Computed values

Task: estimate the r2SCAN on HSE06 geometries result for a pair made of a C-on-Si antisite defect and B replacing Si in 3C-SiC (3C polytype, charge 0, spin 1/2, about Cs symmetry, nucleus: C with 1 C at 1.68 Å and 3 Si at 1.92 to 1.93 Å, 2.55 Å from the atom with the most spin) (remark: in a test radical the isotropic part was over 25% off the all-electron value).
Answer: isotropic ¹³C hyperfine coupling constant 49.3 MHz and dipolar ¹³C hyperfine coupling constant T (A∥ = a$_{iso}$ + 2T) 5.68 MHz